TiWNiAl5 (P2) was studied in BEEF-vdW, where its density of states within about 0.2 eV of the Fermi energy equals 0.616 states/eV per atom.

Within r2SCAN, Al3InNSb3 (R3m) is found to have a density of states within about 0.2 eV of the Fermi energy of 0.102 states/eV per atom.

Within vdW-DF-C09, Ba6AlSbP (P-6) is found to have a density of states within about 0.2 eV of the Fermi energy of 0.749 states/eV per atom.

CaIrPd (Imma) was studied in BLYP, where its density of states within about 0.2 eV of the Fermi energy equals 0.624 states/eV per atom.

AuC2Fe4Ge (P-6m2) was studied in PBEsol+SOC, where its density of states within about 0.2 eV of the Fermi energy equals 0.780 states/eV per atom, its largest local spin magnetic moment μ_spin equals 1.566 Bohr magnetons and its largest absolute orbital contribution to an atom's magnetic moment equals 0.031 Bohr magnetons.

Within rev-vdW-DF2, C3Nb2Ta2Ti2 (C2/m) (ε_biax = +1.5% in the (001) plane, all other strains zero) is found to have a density of states within about 0.2 eV of the Fermi energy of 0.550 states/eV per atom, a strain energy of 9.987 meV/atom and a mean in-plane normal stress in the tension-positive convention of 7.272 GPa.

Cu6NbTi2 (P6/mmm) (under 4.5 GPa) was studied in r2SCAN, where its density of states within about 0.2 eV of the Fermi energy equals 0.493 states/eV per atom.

Within LDA, C3Nb5Ti (R3) is found to have a density of states within about 0.2 eV of the Fermi energy of 0.648 states/eV per atom.

InMg2Rh (Cmcm) was studied in vdW-DF3-opt1, where its density of states within about 0.2 eV of the Fermi energy equals 0.439 states/eV per atom.

Within rVV10, Cr2S6Ti (C2/m) (uniaxially strained by -0.75% along [010]) is found to have a density of states within about 0.2 eV of the Fermi energy of 0.470 states/eV per atom, a spin polarisation near the Fermi level of 67.94 %, a largest local spin magnetic moment μ_spin of 2.257 Bohr magnetons, a strain energy of 0.376 meV/atom and a stress along the uniaxial loading direction (positive for tension) of -0.824 GPa.

Within r2SCAN, B11 AuTi (P4/nmm) (uniaxially strained by -1.6% along [001]) is found to have a density of states within about 0.2 eV of the Fermi energy of 0.502 states/eV per atom, a ⟨vF⟩ of 4.144 10⁵ m/s, a strain energy of 1.642 meV/atom and a stress along the uniaxial loading direction (positive for tension) of -1.932 GPa.

Within PBEsol, FeMnS3 (P2_1/m) is found to have a density of states within about 0.2 eV of the Fermi energy of 0.708 states/eV per atom, a spin polarisation near the Fermi level of -31.29 % and a largest local spin magnetic moment μ_spin of 2.242 Bohr magnetons.

CuSbS (Pmn21) was studied in PBEsol, where its density of states within about 0.2 eV of the Fermi energy equals 0.345 states/eV per atom.

As2BiLa4Sb (P2/m) (uniaxially strained by +2.4% along [100]) was studied in AM05, where its density of states within about 0.2 eV of the Fermi energy equals 0.147 states/eV per atom.

GaNi3Pd4 (I4/mmm) was studied in LDA, where its density of states within about 0.2 eV of the Fermi energy equals 1.426 states/eV per atom, its spin polarisation near the Fermi level equals -52.30 % and its largest local spin magnetic moment μ_spin equals 0.652 Bohr magnetons.

Nb2CO2 (R-3m) was studied in vdW-DF-cx, where its density of states within about 0.2 eV of the Fermi energy equals 0.198 states/eV per atom.